Calculated properties

- WMoAl10 (P312), Sn substituting for Al (site 3 of 5), 1 in 30: PET-OMat-S (machine-learned potential) substitution energy 1.2 eV
- rhombohedral ZrTaB2 (R-3m), neutral Zr-on-Ta antisite defect (Zr_Ta), 28-site supercell, all Δμ = 0 relative to the elemental phases: DFT (PBE) formation energy 0.7 eV
- rhombohedral ordered Hg0.5Zn0.5S (R3m), neutral S-on-Hg antisite defect (S_Hg), 28-site supercell, all Δμ = 0 relative to the elemental phases: RPBE formation energy 2.7 eV
- cubic PtAlGa (F-43m): DFT (PBEsol) highest zone-centre vibration of the computed cell 277.8 cm⁻¹, energy of mixing from PtGa2 and PtAl2 in the Fm-3m structure -8.975 meV/atom
- HfSeTe, 2D form, biaxial strain ε_∥ = +4.8%: WC (remark: doubtful) electron affinity 4.7 eV
- cubic Zr4Co7Si6 (Im-3m): DFT-LDA (remark: doubtful) density of states within about 0.4 eV of the Fermi level 0.386 states/eV per atom
- rhombohedral cadmium dichloride (R-3m), 2D form, 1L: PBE+D3(BJ) mean distance to the nearest neighbour 2.652 Å, height between the outermost atoms 2.920 Å, lattice constant a 3.834 Å
- TaNb3O10 (Pm): DFT (PBE) bulk modulus 21 GPa